Simulation summary

r2SCAN run on Ge1 Sn3 Zr5 (space group P6₃/mcm) finished: volume per atom = 21.5 Å^3/atom
r²SCAN+rVV10 shifted to the HSE06 gap run on O2 S3 Sb4 (space group P1̄) finished: n∞ = 2.93, ε∞ = 8.60, refractive index at 589 nm = 3.48, Δn(λ → ∞) = 0.244, 589 nm birefringence = 0.906, direct optical absorption onset E_onset at 1 μm⁻¹ = 1.37 eV
r²SCAN+rVV10 run on CaHPO₃·H₂O (space group P2₁/c) finished: C11 = 57.4 GPa, C12 = 24.8 GPa, C13 = 43.8 GPa, C22 = 115 GPa, C23 = 34.5 GPa, C33 = 108 GPa
r2SCAN run on BaLaCuO4 (space group I4mm) finished: splitting between the top valence band and the next same-spin band = 0.21 eV
r2SCAN run on Hf2 Ni2 Sb1 (space group P4/mbm), 121Sb Mössbauer spectroscopy finished: Sb Mössbauer shift δ (w.r.t. InSb) = 2.76 mm/s, Sb quadrupole coupling constant = 3.98 mm/s, zz component of the Sb electric-field-gradient tensor in its principal axis system = -9.09 ×10²¹ V/m², quadrupole asymmetry parameter for antimony = 0.00
r2SCAN run on Nb2 Pd1 Si2 (space group C2/m) finished: maximum ρλ over the transport axes = 58.4 ×10⁻¹⁶ Ω m²
r2SCAN run on Hf2 Si1 (space group I4/mcm) finished: mean Bader charge on hafnium atoms = 0.84 e, mean Bader charge on silicon atoms = -1.67 e
r2SCAN run on As4 Sc2 Y1 Zr1 (space group P2/m) finished: C44 = 80.0 GPa, C55 = 79.9 GPa, C66 = 64.6 GPa, C15 = -21.5 GPa, C25 = 21.3 GPa, C35 = -0.9 GPa
r2SCAN run on Bi3 Ca1 O14 Ru4 (space group C2) finished: maximum ρλ over the transport axes = 81.9 ×10⁻¹⁶ Ω m², transport spin polarization = 1 %
r2SCAN run on O4 Pm1 Pu1 (space group R3̄m) (remark: 4f levels left out) finished: energy above hull (E_hull) = 0.0 meV/atom, mass density = 9.49 g/cc, total magnetization excluding 4f moments = 3 μB per formula unit
r²SCAN+rVV10 run on P1 Se3 Te4 Y8 (space group R3̄m) finished: volume-normalised absorption cross-section of a small spherical particle in water over 400–700 nm = 26 μm²/μm³, volume-normalised absorption cross-section of a small spherical particle in water over 700–1350 nm = 10 μm²/μm³
r2SCAN run on Ir1 Mg1 Rh1 V1 (space group P4mm) finished: first-neighbor distance r(V–Ir) = 2.58 Å, first-neighbor distance r(V–Rh) = 2.59 Å, first-neighbor distance r(Mg–Rh) = 2.73 Å
r²SCAN+U run on As2 Co2 Eu1 O8 (space group R3̄) finished: compression modulus = 76 GPa
r²SCAN shifted to the HSE06 gap run on Nd3O3(PO4) (space group C2/m) finished: index of refraction along b at a wavelength of 589 nm = 1.81, refractive index at 589 nm in a direction 37° from the a axis = 1.86, n(589 nm) at 19° from c = 1.87
r2SCAN run on N1 Ni1 Zr2 (space group Cmcm) finished: formation enthalpy = -1.11 eV/atom
r2SCAN run on Ca3 Ga2 Rh7 (space group R3̄m) finished: Ca-3d N(EF) per eV per Ca atom = 0.087, Rh-4d N(EF) per eV per Rh atom = 0.51, Ga-4s N(EF) per eV per Ga atom = 0.028, Ga-4p N(EF) per eV per Ga atom = 0.13